Simulation summary

r2SCAN on r2SCAN+rVV10 geometries gives a surface Ru atom (bonded to 9 Ru, and to Mo of the adsorbate; 0.1 Å below the adsorbate-free surface's top heavy atom) beside intact adsorbed MoCl5 on pristine ruthenium (0001) substrate (θ = 0.99 nm⁻²) a Bader atomic charge q(Ru) in the electronic ground state of -0.05 e, a final-state partial charge on Ru from Bader analysis, including the charge of the core hole of -0.34 e, a m$_{spin}$ at the Ru site (ground state) of -0.17 μB and a site-resolved Ru spin moment after core-hole creation of -0.03 μB.